the study of doping limits (r²SCAN+rVV10, against HSE06's band edges) gives alpha-Bi2O3 in P21/c a p-type doping limit above the VBM of 0.70 eV.